## SiH3F adsorbed on the Ir(211) surface
rev-vdW-DF2 results
remark: some starts fell apart, so it may be short-lived
F–Si bond length in the adsorbate: 1.64 angstrom
Si–H bond length in the adsorbate: 1.49 angstrom

## V_O defect in amorphous In-Ga-Zn oxide, In/Ga/Zn = 2/1/2, independent structural model 3 with 161 atoms
DFT-r2SCAN results
remark: a learned potential made the glass; not checked against measurements; the RPA puts such levels lower in energy
energy separation EC − ET for the +2/0 transition between the lowest-energy sites of the two charge states: -0.38 eV

## a-Al2O3 (7.2 OH/nm²), bis(tert-butylimido)bis(dimethylamido)molybdenum adsorbed on a full inhibitor layer of (dimethylamino)trimethylsilane (bound by SiMe3(NMe2) + H* → SiC3H9* + C2H7N; 2.7 per nm²), less one molecule per cell,, supercell area of 1.11 nm²
transition-state theory on rev-vdW-DF2//r2SCAN+rVV10 results
remark: not checked against measurements; crowded by its periodic images; one patch of a glass that a learned potential made; the slab has a lower form; with estimated vibrations
Arrhenius activation energy Ea,des for desorption of the intact molecule, T = 250 °C: 0.87 eV
log10 of the rate constant for non-dissociative desorption in s⁻¹ at 150 °C: 9.3
log10 of the rate constant for non-dissociative desorption in s⁻¹ at 250 °C: 11.3
log10 of the rate constant for non-dissociative desorption in s⁻¹ at 350 °C: 12.6

## hydroxyl-covered monoclinic HfO2(-111) with OH densities of 2.3 nm⁻² (terminal) and 2.3 nm⁻² (bridging), Hf atom (in C5H6HfO; bonded to O and 5 C, and to 3 O of the surface) of the adsorbed product of the step (O)2Hf(C5H5)(NMe2)* + H2O → (O)2Hf(C5H5)(OH)* + HNMe2 (earlier: HfCp(NMe2)3 binds at O-H and loses NMe2 as HNMe2, then the grafted group loses NMe2 as HNMe2 to another O-H), coverage 0.76 × 10¹⁴ cm⁻²
HSE06 ΔSCF on r2SCAN+rVV10 geometries results
remark: its lab check passed, but had no case like this; its calibration, in a metal, may not carry over; the product may have lower forms; less sure for a transition metal in a compound
hafnium 4f7/2 ionisation energy referred to the adsorbate-free surface's vacuum level after calibration against a single measured line: 21.10 eV

## am-InGaZnO4, O atom (bonded to 2 Ga and 1 Zn at 1.85 to 1.95 Å) (the lower in coupling of 2 such), defect-free quenched configuration #8
DFT-r2SCAN results
remark: such values missed their lab check; a learned potential made the glass
¹⁷O C_Q: 3.82 MHz
ηQ: 0.83

## gaseous GeCl4(PH3)
PBE0-D3(BJ) results
dipole moment: 0.68 D
HOMO energy, E_HOMO: -7.87 eV
calculated E_gap (HOMO-LUMO): 5.41 eV
ZPE: 80.0 kJ mol⁻¹
absolute entropy at 298 K (standard state): 475 J/(mol K)
harmonic frequency of the strongest IR band: 455 cm^-1

## cassiterite (SnO2), Fe_Sn defect, charge 0, spin 2, about D2h symmetry, nucleus: Sn with 6 O at 2.04 to 2.08 Å, 3.7 Å from the atom with the most spin, mean of 4 alike
DD-PBE0 on HSE06 geometries results
remark: the isotropic part lacks core polarization
a_iso(¹¹⁹Sn): -8.73 MHz
¹¹⁹Sn dipolar hyperfine coupling T (A∥ = a_iso + 2T): -1.49 MHz

## substitutional P on the S site in freestanding 1T-HfS2 monolayer
DFT-HSE06 results
remark: such sites, shapes and spins missed their lab check
net spin polarization N_↑ − N_↓ in the +2 charge state: 1 μB
shortest P–S bond length, charge state +2: 2.21 angstrom
P Bader charge, charge state +2: -0.31 e
net spin polarization N_↑ − N_↓ in the +1 charge state: 0.0 μB
shortest P–S bond length, charge state +1: 2.30 angstrom
P Bader charge, charge state +1: -0.68 e

## t-phase HfO2 (P42/nmc) doped with 3.12% Ta (cation-site basis) and 1.56% N (anion-site basis), fully relaxed Hf31TaO63N supercell, one special quasi-random structure
r2SCAN+rVV10 results
remark: the tetragonal cell is distorted, and is tetragonal only on average; the cell is held, and may deform if free; the atoms moved further after the cell was relaxed, which leaves some stress
effective polar phonon frequency: 228 cm^-1

## gas-phase reaction Mo(iPrCp)2H2 + NH3 → Mo(iPrCp)2H(NH2) + H2
ωB97M(2)//PBE0-D3(BJ) results
remark: not checked against measurements; the barrier from the reactants' complex may be much higher
one-step barrier height in enthalpy at 298 K with respect to the free reactants: 267.1 kJ mol⁻¹

## a-Si3N4 with 4.3 NH2/nm² and 4.3 NH/nm², reaction Mo(PhEt)2 → Mo(PhEt)* + PhEt (Mo(PhEt)2 = bis(ethylbenzene)molybdenum) at a full inhibitor layer of acetic acid (bound by AcOH + NH2* → C2H3O2* + NH3; 4.3 per nm²), less one molecule per cell,, supercell area of 1.16 nm²
r2SCAN+rVV10 results
remark: not checked against measurements; from a constrained structure, not a true saddle; its edge-sharing tetrahedra may be unusually reactive; one patch of a glass that a learned potential made; the slab has a lower form; the true top may be higher
apparent barrier (transition state vs. separated reactants): 0.89 eV
activation barrier from the adsorbed state: 1.96 eV
shift of the transition-state energy by the inhibitor, inhibited less uninhibited surface, each at its best site: 0.09 eV

## second intermediate in the aqueous cleavage of the Zr-O bond of Zr(OH)3-OZr(OH)3 (a cluster model of ZrO2) by HO2⁻ (keeping its O-O bond), 3 further explicit waters, etchant at 1 mol/L, a path on which the metal first binds the new group; at this point: with the bond whole and a new group other than water on the metal
B3LYP-D4/C-PCM results
Zr–O_LG distance (LG: leaving group): 2.051 angstrom

## the gas-phase ion-pair formation e⁻ + LaBr2(NH2) → LaBr2⁺ + NH2⁻ + e⁻
B2GP-PLYP-D3(BJ)//ωB97X-D3(BJ) results
remark: not checked against measurements
thermochemical onset at 0 K: 9.42 eV

## amorphous In-Ga-O with In:Ga = 1:5, O atom (neighbours Ga at 1.90 Å (which has 5 O), In at 2.12 Å (5 O), In at 2.13 Å (6 O); 2.76 Å from the defect) at an O vacancy holding one H (charge +1; as H on metal; the missing O was bonded to 1 In and 2 Ga; nearest metals Ga at 1.8 Å, In at 2.2 Å, Ga at 2.3 Å, Ga at 3.4 Å and Ga at 3.7 Å)
HSE06 ΔSCF on r2SCAN geometries results
remark: not checked against measurements; a learned potential made the glass; without the cell's charged background, about 0.2 eV higher per unit of positive charge
O 1s binding energy relative to the average for oxygen in the defect-free film: -0.50 eV

## a-SiO2 between two TiN(001) contacts (1.7 extra O/nm²), N atom (bonded to 6 Ti at 2.09 to 2.13 Å; 4.2 Å into the electrode from the electrode's outer plane) in a stack
r2SCAN ΔSCF results
remark: atoms' shifts narrowly missed their lab check; one small model of the interface
N 1s core-electron binding energy (CEBE) from the Fermi level, with one-line calibration to experiment: 397.22 eV
XPS binding-energy shift of N 1s referenced to the average line in the electrode's interior: 0.00 eV

## the product complex of the gas-phase reaction Hf(CH3CH(CH3)O)4 + SiH3OH → Hf(CH3CH(CH3)O)3(OSiH3) + CH3CH(CH3)OH, singlet; second reactant: a molecular model of a lone silanol, in its smallest model; surface modeled: silica
PBE0-D3(BJ)//ωB97X-D3(BJ) results
remark: not checked against measurements
ΔH(298 K) relative to separated reactants: -79.8 kJ mol⁻¹